Q: What does HSE06 hybrid DFT give for HfTi2SiC4 (#156) (biaxially strained by +1.6% in the (0001) plane, cell otherwise fixed)?
A: The computed band gap is 1.52 eV.